DFT results

## geikielite (magnesium titanate) (#148)
PBEsol results
remark: doubtful
harmonic mean of the directional hole effective masses: 2.355 m_0

## wurtzite aluminum nitride
PBE results
harmonic mean of the directional hole effective masses: 0.657 m_0

## defect chalcopyrite zinc aluminum selenide
rev-vdW-DF2 results
remark: doubtful
harmonic mean of the directional hole effective masses: 0.421 m_0

## Ge1 Pb1 Se1 Te1 (#160)
PBEsol results
harmonic mean of the directional hole effective masses: 0.113 m_0
isotropic shear modulus μ (Hill approximation): 27.81 GPa
E_Hill: 68.94 GPa
C11: 90.25 GPa
C12: 22.00 GPa

## c-boron nitride, (110) biaxial strain, ε = -1%
PBE results
harmonic mean of the directional hole effective masses: 0.529 m_0
strain energy: 3.772 meV atom⁻¹
mean in-plane stress σ∥ (positive = tensile): -10.31 GPa

## Cd1 S2 Te1 Zn2 (#156)
r2SCAN results
harmonic mean of the directional hole effective masses: 0.286 m_0

## smithsonite (zinc carbonate)
PBEsol results
harmonic mean of the directional hole effective masses: 1.658 m_0
isotropic shear modulus μ (Hill approximation): 55.25 GPa
E_Hill: 145.3 GPa
C11: 257.9 GPa
C12: 116.6 GPa

## zinc germanium nitride (#166), (0001) biaxial strain, ε = -2.4%
PBE results
remark: doubtful
harmonic mean of the directional hole effective masses: 0.614 m_0

## cubic perovskite cesium cadmium fluoride (#221), (001) biaxial strain, ε = +1%
PBEsol results
remark: doubtful
harmonic mean of the directional hole effective masses: 0.947 m_0

## Al2 Cu3 Ga1 O6 (#12)
LDA results
remark: doubtful
harmonic mean of the directional hole effective masses: 1.697 m_0

## magnesium cyanamide (#166), (0001) biaxial strain, ε = +1.2%
GLLB-SC results
harmonic mean of the directional hole effective masses: 1.365 m_0

## ordered Ga₀.₅Al₀.₅Sb (#115), (001) biaxial strain, ε = +1.2%
PBE+D3 results
harmonic mean of the directional hole effective masses: 0.068 m_0
strain energy: 2.183 meV atom⁻¹
mean in-plane stress σ∥ (positive = tensile): 0.938 GPa

## C2 Hf1 Si1 (#156), under uniaxial strain of +3% in the [11̄00] direction
PBEsol results
remark: doubtful
harmonic mean of the directional hole effective masses: 0.937 m_0

## mercuric fluoride (#225), under 1.5 GPa
TPSS results
harmonic mean of the directional hole effective masses: 2.437 m_0

## zinc silicon nitride (#156), (101̄0) biaxial strain, ε = +2%
PBE results
harmonic mean of the directional hole effective masses: 0.507 m_0
strain energy: 8.779 meV atom⁻¹
mean in-plane stress σ∥ (positive = tensile): 6.418 GPa

## C2 Si1 Zr1 (#160), under uniaxial strain of +1.5% in the [0001] direction
PBE results
harmonic mean of the directional hole effective masses: 0.758 m_0

## Al2 C2 Ca1 (#164)
PBEsol results
harmonic mean of the directional hole effective masses: 0.462 m_0

## cubic diamond (carbon), [001] axis strained by +1.6%, remaining dimensions unchanged
PBE+D2 results
harmonic mean of the directional hole effective masses: 0.343 m_0
strain energy: 4.732 meV atom⁻¹
uniaxial stress (+ tensile, − compressive): 16.81 GPa
expt.: unstrained C (diamond, Fd-3m): hole mass = 0.75 m_e (298 K)

## lithium cyanamide (#139)
PBE results
harmonic mean of the directional hole effective masses: 1.154 m_0

## C3 Si2 Ti1 (#119), (001) biaxial strain, ε = +3%
PBEsol results
harmonic mean of the directional hole effective masses: 0.761 m_0
isotropic shear modulus μ (Hill approximation): 88.94 GPa
E_Hill: 228.2 GPa
C11: 352.7 GPa
C12: 49.55 GPa

## S4 Sr1 W1 (#88)
PBE results
harmonic mean of the directional hole effective masses: 1.468 m_0

## 3C-SiC (F-43m)
WC results
harmonic mean of the directional hole effective masses: 0.499 m_0
expt.: hole mass = 0.45 m_e (3C)

## dolomite CaMgC₂O₆, (0001) biaxial strain, ε∥ = -3%, ε⊥ = 0
r2SCAN results
remark: doubtful
harmonic mean of the directional hole effective masses: 3.646 m_0

## magnesium germanium nitride (#166)
PBEsol results
harmonic mean of the directional hole effective masses: 0.715 m_0
isotropic shear modulus μ (Hill approximation): 152.7 GPa
E_Hill: 364.4 GPa
C11: 454.8 GPa
C12: 114.2 GPa